Calculated properties

amorphous oxide with a metal composition of In:Ga:Zn = 4:2:3, O atom (bonded to 3 In at 2.07 to 2.15 Å), quenched sample no. 4, free of defects by HSE06 on r2SCAN geometries (remark: such values missed their lab check; a learned potential made the glass) => C_Q (e²qQ/h) of ¹⁷O 3.91 MHz
migration of the H atom from a deeper site toward the Si-terminated (011) surface of IrSi, axes b < a < c, the most weakly bound atom of an adsorbed layer of 10.2 H atoms/nm² (8 per cell), with the others left on the surface, from its most stable site 2.15 to 4.3 Å deep to that up to 2.15 Å deep by BEEF-vdW on rescaled rev-vdW-DF2 geometries (remark: not checked against measurements; a whole plane shifted sideways, so it may depend on the slab's size) => overall ΔE‡ (no ZPE correction) 0.44 eV
methylated amorphous SiO2 (a model of SiOCH), with 2.8 Si-CH3 and 1.4 OH per nm², acetone adsorbed, 1.45 nm² cell by transition-state theory on rev-vdW-DF2//r2SCAN+rVV10 (remark: not checked against measurements; one patch of a glass that a learned potential made; the slab may have a lower form) => Arrhenius E_des for intact molecular desorption at 250 °C 0.68 eV, base-10 logarithm of the rate constant for desorption of the intact molecule in s⁻¹ at 150 °C 8.7, base-10 logarithm of the rate constant for desorption of the intact molecule in s⁻¹ at 250 °C 10.2, base-10 logarithm of the rate constant for desorption of the intact molecule in s⁻¹ at 350 °C 11.3, base-10 logarithm of the rate constant for desorption of the intact molecule in s⁻¹ at 450 °C 12.0
gaseous GeH3(SH), name: (sulfanyl)germane by r2SCAN-D4//ωB97X-D3(BJ) (remark: not checked against measurements; the ion is at best metastable) => EA (adiabatic) 0.02 eV, anion vertical electron detachment energy (VEDE) 1.55 eV
hydrogen-terminated AlN(0001) surface, reaction SiH4(g) + H* → SiH3* + H2(g) (exchange with a surface group; the molecule's H atom bonds to the surface group's H atom, and the rest of the molecule stays on the surface) at a surface Al atom, H-covered to 0.75 monolayer, 1.00 nm² periodic surface cell by r2SCAN+rVV10 (remark: not checked against measurements) => energy of adsorption before reaction, with negative values for bound states -0.91 eV, ΔE_rxn from the separated reactants to the separated products -0.39 eV, reaction energy from separated reactants to adsorbed products, before desorption -0.81 eV, desorption energy of the gaseous product 0.42 eV
bare Ru(0001), reaction Hf(NMe2)4 → C8H23HfN4* + H* (by C-H scission; Hf(NMe2)4 = tetrakis(dimethylamido)hafnium) at a full inhibitor layer of hexafluoroacetylacetone (enol) (bound by Hhfac → C5HO2F6* + ½ H2; 2.5 per nm²), 1.57 nm² cell by r2SCAN+rVV10 (remark: the inhibitors move aside, over an unknown barrier) => transition-state C–H distance (reacting atoms) 1.55 Å, transition-state H–Ru distance (reacting atoms) 1.95 Å, transition-state C–Ru distance (reacting atoms) 2.79 Å
amorphous oxide with a metal composition of In:Ga:Zn = 3:1:2, Ga atom (bonded to 4 O; 3.33 Å from the defect) at an O vacancy (charge +2; the missing O was bonded to 4 In; nearest metals In at 2.0 Å, In at 2.3 Å, In at 2.4 Å, In at 2.4 Å and Ga at 3.3 Å) by r²SCAN (remark: not checked against measurements; a learned potential made the glass; includes a lasting rearrangement of the glass; without the cell's charged background, about 0.2 eV higher per unit of positive charge; with the core hole its sign may differ) => initial-state Ga 1s core-level shift (CLS) from the mean Ga binding energy in the defect-free film 0.06 eV, initial-state ΔBE(Ga 1s) vs. the same atom without the defect 0.13 eV
tungsten disilicide (WSi₂), [11̄0]-oriented step edge on the (110) face, C11b structure, unreconstructed, one layer high, from the vicinal (1 1 -1) surface with terraces 7.8 Å wide, second lowest-energy edge termination in PBEsol at midway chemical potentials, whose least coordinated atom is Si with 5 neighbours, stoichiometric by LDA on rescaled PBEsol geometries (remark: such dipoles came out smaller than the few measured ones) => electric dipole moment of one repeat length of step (positive for work function change ΔΦ < 0) -0.225 D
beta-silicon nitride (space group P6₃/m, #176), Se incorporated on the N sublattice, N site surrounded by 3 Si atoms averaging 1.74 Å away, m_tot(q = -1) = 0 μB, m_tot(q = -2) = 1 μB, q = -1 not in its ground-state configuration by HSE (remark: it has rearranged away from the named sites; one charge is never the lowest (negative U); such energies were too low in their lab check) => vertical emission energy for recombination of a conduction band electron with the defect in charge state -1 0.32 eV, vertical optical transition energy for electron ionization at q = -2 2.56 eV, vertical photoluminescence energy for hole capture at charge -2 3.21 eV, optical ionization energy (vertical) for hole detrapping from charge -1 5.45 eV
gas-phase dissociation GeMe(NH2) → Ge(NH2) + CH3 by CCSD(T)//ωB97X-D3(BJ) (remark: not checked against measurements) => ΔE_diss(0 K) 2.74 eV
Pca2_1 HfO₂:(La,Al) with 3.12% La and 3.12% Al on the cation sublattice and 1.56% charge-compensating V_O on the O sublattice, fully relaxed (zero stress), one Hf₃₀LaAlO₆₃ SQS realization, single ferroelectric domain, Voigt axes 1 ∥ long lattice vector and 3 ∥ P counted from fluorite by HSE (remark: not checked against measurements) => elastic modulus C44 95 GPa, elastic modulus C55 85 GPa, elastic modulus C66 121 GPa
HfI₄(ads) on bare α-phase MoO₃(010), molecular adsorption, coverage 0.77 nm⁻² by r2SCAN+rVV10 (remark: the gap nearly closes, so it's sensitive to the cell and method; at best metastable, as a reacted form is lower in r2SCAN+rVV10) => net Bader charge of the adsorbate 0.29 e, adsorption-induced change in vacuum level, ΔE_vac 0.30 eV
amorphous Al2O3 with 7.2 OH per nm², inhibitor layer of iodoethane (bound by EtI + H* → C2H5* + HI), 1.11 nm² cell by rev-vdW-DF2//r2SCAN+rVV10 (remark: r2SCAN+rVV10 missed its lab check on layers' densities and losses; one patch of a glass that a learned potential made; the slab has a lower form) => reaction energy per added molecule from 0 to 0.9 per nm² 0.22 eV, reaction energy per added molecule from 0.9 to 1.8 per nm² 0.32 eV, reaction energy per added molecule from 1.8 to 2.7 per nm² 0.27 eV, reaction energy per added molecule from 2.7 to 3.6 per nm² 0.32 eV
CCC* dissociation into C2* and C* on the Al/Sc-terminated Al₃Sc(111) surface by rev-vdW-DF2 => d(C–C) at the saddle point for the bond being cleaved 1.82 Å, TS imaginary mode frequency with a frozen slab (absolute value) 285 1/cm, ZPE difference between transition state and initial state -0.07 eV
clean (100)-oriented TiN surface, reaction [C6H5S]* + Ru(EtCp)2 → EtCp* + [C6H5S]Ru(EtCp) (Ru(EtCp)2 = bis(ethylcyclopentadienyl)ruthenium) at a full inhibitor layer of benzenethiol (bound by PhSH → C6H5S* + ½ H2; 2.8 per nm²), at a gas pressure of 10 Pa, in a 1.78 nm² simulation cell by transition-state theory on rev-vdW-DF2//r2SCAN+rVV10 (remark: not checked against measurements; from a constrained structure, not a true saddle; the constraint may raise the top; the products lie above the transition state; with estimated vibrations) => log10 of the net turnover frequency in s⁻¹ at 150 °C, neglecting competing reactions -27.5, log10 of the net turnover frequency in s⁻¹ at 250 °C, neglecting competing reactions -21.7, log10 of the net turnover frequency in s⁻¹ at 350 °C, neglecting competing reactions -17.9
amorphous InGaZnO4 (cooled at 3 K/ps), Ga atom (bonded to 5 O; to 4 O without the defect; 3.32 Å from the defect) at an O vacancy (charge 0; the missing O was bonded to 2 In and 1 Zn; nearest metals Zn at 1.6 Å, In at 1.9 Å, In at 1.9 Å, Ga at 3.3 Å and Zn at 3.6 Å) by r²SCAN (remark: such values missed their lab check; a learned potential made the glass) => ⁷¹Ga quadrupole coupling constant (C_Q) -12.4 MHz, η (EFG) 0.61
gaseous SF5, name: sulfur pentafluoride by ωB97M-V//ωB97X-D3(BJ) => weight of F-centered 2p orbitals in the vertical-ionization hole orbital 50 %, weight of S-centered 3p orbitals in the vertical-ionization hole orbital 23 %, weight of S-centered 3s orbitals in the vertical-ionization hole orbital 22 %, fraction of the vertically ionized orbital outside the occupied free-atom shells 5 %, RMS radius of the vertically ionized orbital 1.4 Å
trigonal Cu₂Al₃ (space group P3̄m1, #164), vacancy on the Al sublattice, crystallographic orbit of multiplicity 1, site-symmetry group -3m. by r2SCAN + dilute-defect thermodynamics with r2SCAN vibrations (remark: this method missed its lab check on diffusion in compounds) => log10 ceq (per lattice site) at 400 °C, stoichiometric composition -4.8, log10 of the equilibrium defect concentration per lattice site at 400 °C with 0.2 at.% excess Al -4.9, log10 of the equilibrium defect concentration per lattice site at 400 °C with 0.2 at.% excess Cu -4.7
gaseous RuO2⁺, doublet, cation of: ruthenium dioxide by ωB97X-D3(BJ) => Hirshfeld atomic charge of Ru 1.23 e, Hirshfeld charge q(O) per atom -0.12 e, Ru Hirshfeld spin population 0.69, Hirshfeld spin population per O atom 0.15
CH3CHOH adsorbed on Mo(110) precovered with 10.7 F per nm², 1.12 nm² cell by rev-vdW-DF2 (remark: the layer rearranges into a higher form than its reference, and a lower one may exist; the layer has a lower arrangement that the search missed) => internal O-H bond length of the adsorbate 0.98 Å
polar o-ZrO₂ with 9.38% of the cations replaced by Ge, fully relaxed, single Zr₂₉Ge₃O₆₄ SQS by LDA (remark: not checked against measurements; uncertain, as one strain is very soft) => polycrystalline bulk modulus in the Hill approximation 212 GPa, isotropic aggregate shear modulus, (GV + GR)/2 87 GPa
oxygen vacancy in amorphous In–Ga–O (In:Ga = 1:5), 180-atom model no. 2 by HSE06 + transition-state theory with r2SCAN prefactors (remark: a learned potential made the glass; not checked against measurements) => Arrhenius Ea of defect diffusivity D, charge +2, 100–400 °C 1.53 eV, Arrhenius pre-exponential of the diffusivity as log10(D0 in cm²/s), q = +2, T = 100–400 °C -2.1
Al substituting for Ir at the asymmetric 52.2° grain boundary (3 -4 0)/(2 -11 10) (Σ75) in CsCl-type IrAl, lowest arrangement found, 1.49 antisite atoms per nm² by PBEsol + spin-orbit coupling + Landauer transport (remark: the same calculation in r2SCAN missed its lab check on pure metals' clean boundaries; may not be converged) => area-normalized resistance 8.67 fΩ m², average probability that an electron coming from the (3 4̄ 0) grain is reflected 72.5 %, average probability that an electron coming from the (2 1̄1 10) grain is reflected 72.8 %, area-normalized Landauer conductance 0.08377 ×10¹⁵ S/m²
hexagonal titanium (Ti) (space group P6₃/mmc, #194), Cu substituting for Ti at the I2 intrinsic stacking fault on (0001) by r²SCAN (remark: not checked against measurements; this method probably overstates the magnetism) => E_seg at the site nearest the fault plane, negative for binding -0.147 eV, E_seg at the most stable site near the fault, negative for binding -0.162 eV
wurtzite Al0.67Sc0.33N with Y on 8.33% of the cation sites, (0001) film at -3% biaxial strain, one quasi-random Al28Sc16Y4N48 cell by LDA (remark: the same calculation in r2SCAN+rVV10 missed its lab check) => electromechanical coupling coefficient k_t² 12.3 %
bare monoclinic ZrO2(-111), F atom (in F5W; bonded to W, and to Zr of the surface; F-W 2.06 Å, F-surface Zr 2.19 Å) of reacted WF6 (split into F5W (on O and Zr) and F (on Zr)), coverage 0.75 per nm² by r2SCAN+rVV10 (remark: other products may be lower) => vertical position with respect to the top non-H surface atom prior to adsorption 0.8 Å
hexagonal tantalum disilicide (TaSi₂) (space group P6₂22, #180), Mn dissolved, chemical potentials bounded by the elemental phases or spontaneous vacancy formation, competing compounds not considered by PBEsol on r2SCAN geometries (remark: not checked against measurements) => Q_int (equilibrium, Ta-rich, from the most stable site) 3.72 eV, Q_int (equilibrium, Si-rich, from the most stable site) 4.74 eV
wz-GaN:Ca,Hf with 16.7% Ca and 16.7% Hf as percentages of all cation sites, (0001) thin film under 0% biaxial strain, one quasirandom Ga₃₂Ca₈Hf₈N₄₈ supercell by r2SCAN+rVV10 => mean Bader net atomic charge on gallium 1.63 e, mean Bader net atomic charge on calcium 1.45 e, mean Bader net atomic charge on hafnium 2.31 e, mean Bader net atomic charge on nitrogen -1.71 e
bond scission in a free Hf(GeH₃)Cl₃ molecule to form HfCl₃ and GeH₃ by PBE0-D3(BJ)//ωB97X-D3(BJ) (remark: not checked against measurements) => ΔE_diss(0 K) 2.62 eV
cubic Al₂Sc (space group Fd3̄m, #227), 0.2 at% Al above stoichiometry by RPBE + transition-state theory with r2SCAN vibrations (remark: the same calculation in r2SCAN missed its lab check on diffusion in compounds; a lower path may exist) => activation energy for net-transport (not tracer) diffusion of Sc at 300 °C 1.74 eV, log10 of the mass-transport (non-tracer) diffusion coefficient of Sc in cm²/s at 100 °C -27.3, log10 of the mass-transport (non-tracer) diffusion coefficient of Sc in cm²/s at 300 °C -19.1, log10 of the mass-transport (non-tracer) diffusion coefficient of Sc in cm²/s at 400 °C -16.8
BN (space group F-43m), Ta on B's site by DD-RSH-CAM => full width at half maximum of the emission band at room temperature for electron capture at charge +2 0.61 eV
rutile TiO2 (space group P42/mnm), vacancy of O, charge 0, spin 1, about C1 symmetry, nucleus: Ti with 6 O at 1.98 to 2.05 Å, 5.45 Å from the atom with the most spin by PBEsol on HSE06 geometries (remark: not checked against measurements) => nuclear quadrupole coupling constant CQ of ⁴⁷Ti 12.6 MHz